Task: estimate the ωB97X-D3(BJ) result for gaseous SeMe(iPr)⁺ (doublet, cation of: isopropyl(methyl)selenium).
Answer: shortest Se-C distance (center to ligand) 1.910 Å, longest Se-C distance (center to ligand) 1.948 Å and C-Se-C angle 101 degrees

Q: What does DFT-r2SCAN give for the neutral Ni vacancy (V$_{\mathrm{Ni}}$) in nickel monosilicide (space group Pnma, #62) (removed Ni referred to the pure element) (remark: not checked against measurements)?
A: The formation energy is 2.1 eV.

Q: What does ωB97M-V/SMD//B3LYP-D4 give for the second transition state in the aqueous cleavage of the Si-Cl bond of SiCl(OH)2-Cl by F⁻ (3 further explicit waters, etchant at 1 mol/L, associative path; at this point: Si-Cl breaks)?
A: The Si-Cl Wiberg bond order (bond to the leaving group) is 0.37, the intrinsic atomic orbital charge on the central Si is 1.74 e and the intrinsic atomic orbital charge on the leaving Cl is -0.70 e.

Q: What does DFT (LDA) give for wurtzite AlN doped with 8.33% Sc on the cation sites ((0001) film at +3% biaxial strain, one quasi-random Al44Sc4N48 cell) (remark: not checked against measurements)?
A: The longitudinal sound speed along c at open circuit is 9.55 km/s.

Q: What does transition-state theory with Eckart tunneling on r2SCAN-D4//ωB97X-D3(BJ) (ωB97X-V for some structures) give for the gas-phase ligand-exchange reaction MoCl$_{4}$ + SiH$_{2}$Cl$_{2}$ → MoHCl$_{3}$ + SiHCl$_{3}$ (remark: not checked against measurements)?
A: The log10 of the rate constant in cm³ molecule⁻¹ s⁻¹ (100 °C, high-pressure limit) is -27.2, the log10 of the rate constant in cm³ molecule⁻¹ s⁻¹ (200 °C, high-pressure limit) is -24.6, the log10 of the rate constant in cm³ molecule⁻¹ s⁻¹ (300 °C, high-pressure limit) is -22.8 and the log10 of the rate constant in cm³ molecule⁻¹ s⁻¹ (400 °C, high-pressure limit) is -21.6.

Q: What does r2SCAN+rVV10 give for a 4-atom Au cluster on Pt(111) (lowest flat-lying form) (remark: the program warned about an electronic state)?
A: The shortest Au-Au distance within the cluster is 2.78 Å, the shortest distance to a surface Pt atom is 2.69 Å, the net Bader charge on the cluster is 0.01 e, the net Hirshfeld spin moment on the cluster is 0.0 μB and the adhesion energy against the free cluster frozen in this shape (positive if bound) is 7.90 eV.

Task: estimate the DFT-r2SCAN result for Zn-Hf co-doped wurtzite GaN with 25% Zn and 25% Hf on the cation sites (stress-free, one quasi-random Ga24Zn12Hf12N48 cell) (remark: not checked against measurements).
Answer: longitudinal sound speed along c at open circuit 5.78 km/s

Q: What does PBE0-D4//rev-vdW-DF2 give for solid-phase ZnCl$_{2}$ (framework structure, space group Pna21, 4 formula units per primitive cell) (remark: the same calculation in rev-vdW-DF2 missed its lab check on differences between like compounds; melting and decomposition are ignored)?
A: The log10 of the vapor pressure in Pa (25 °C) is -11.4, the log10 of the vapor pressure in Pa (250 °C) is -0.7, the log10 of the vapor pressure in Pa (300 °C) is 0.5, the log10 of the vapor pressure in Pa (350 °C) is 1.5 and the sublimation temperature at a vapor pressure of 1 Torr is 659 K.